Computed values

[transition-state theory on optB88-vdW//r2SCAN+rVV10] amorphous Al₂O₃ surface with an OH density of 7.2 nm⁻², HfCl4 adsorbed on a full inhibitor layer of aniline (bound by aniline + OH* → C6H6N* + H2O; 4.5 per nm²), less one molecule per cell,, 1.11 nm² supercell (remark: not checked against measurements; one patch of a glass that a learned potential made; the slab has a lower form; with estimated vibrations): Arrhenius activation energy E_a,des for desorption of the intact molecule, T = 250 °C = 1.28 eV, base-10 logarithm of the rate constant for desorption of the intact molecule in s⁻¹ at 150 °C = 1.8, base-10 logarithm of the rate constant for desorption of the intact molecule in s⁻¹ at 250 °C = 4.7, base-10 logarithm of the rate constant for desorption of the intact molecule in s⁻¹ at 350 °C = 6.7
[transition-state theory on r2SCAN+rVV10] methylated amorphous SiO₂ with 2.8 Si-CH₃/nm² and 1.4 OH/nm² (model of SiOCH), acetone adsorbed, 1.45 nm² supercell (remark: not checked against measurements; one patch of a glass that a learned potential made; the slab may have a lower form): Arrhenius activation energy E_a,des for desorption of the intact molecule, T = 250 °C = 0.72 eV, log10 of the prefactor of molecular desorption in s⁻¹ at 250 °C = 16.8, base-10 logarithm of the rate constant for desorption of the intact molecule in s⁻¹ at 150 °C = 8.2, base-10 logarithm of the rate constant for desorption of the intact molecule in s⁻¹ at 250 °C = 9.9, base-10 logarithm of the rate constant for desorption of the intact molecule in s⁻¹ at 350 °C = 11.0, base-10 logarithm of the rate constant for desorption of the intact molecule in s⁻¹ at 450 °C = 11.7
[transition-state theory on r2SCAN+rVV10] clean Ru(0001) surface, tricarbonyl(trimethylenemethane)ruthenium adsorbed on a full inhibitor layer of acetylacetone (enol) (bound by Hacac → C5H7O2* + ½ H2; 2.5 per nm²), less one molecule per cell,, 1.57 nm² supercell (remark: not checked against measurements; it binds more strongly between the inhibitors; with estimated vibrations): Arrhenius activation energy E_a,des for desorption of the intact molecule, T = 250 °C = 0.68 eV, log10 of the prefactor of molecular desorption in s⁻¹ at 250 °C = 17.6, base-10 logarithm of the rate constant for desorption of the intact molecule in s⁻¹ at 150 °C = 9.4, base-10 logarithm of the rate constant for desorption of the intact molecule in s⁻¹ at 250 °C = 11.0, base-10 logarithm of the rate constant for desorption of the intact molecule in s⁻¹ at 350 °C = 12.0
[transition-state theory on r2SCAN+rVV10] amorphous Si₃N₄, surface groups: 4.3 NH₂/nm² + 4.3 NH/nm², CF3COOH adsorbed, 1.16 nm² supercell (remark: not checked against measurements; one patch of a glass that a learned potential made; the slab has a lower form): Arrhenius activation energy E_a,des for desorption of the intact molecule, T = 250 °C = 0.89 eV, log10 of the prefactor of molecular desorption in s⁻¹ at 250 °C = 17.4, base-10 logarithm of the rate constant for desorption of the intact molecule in s⁻¹ at 150 °C = 6.8, base-10 logarithm of the rate constant for desorption of the intact molecule in s⁻¹ at 250 °C = 8.8, base-10 logarithm of the rate constant for desorption of the intact molecule in s⁻¹ at 350 °C = 10.2, base-10 logarithm of the rate constant for desorption of the intact molecule in s⁻¹ at 450 °C = 11.1
[transition-state theory on r2SCAN+rVV10] clean W(110) surface, (cyclopentadienyl)tris(dimethylamido)hafnium adsorbed on a full inhibitor layer of 1,2,4-triazole (bound by triazole → C2H3N3*; 2.7 per nm²), 1.48 nm² supercell (remark: not checked against measurements; with estimated vibrations): Arrhenius activation energy E_a,des for desorption of the intact molecule, T = 250 °C = 1.10 eV, log10 of the prefactor of molecular desorption in s⁻¹ at 250 °C = 19.1, base-10 logarithm of the rate constant for desorption of the intact molecule in s⁻¹ at 150 °C = 6.0, base-10 logarithm of the rate constant for desorption of the intact molecule in s⁻¹ at 250 °C = 8.6, base-10 logarithm of the rate constant for desorption of the intact molecule in s⁻¹ at 350 °C = 10.2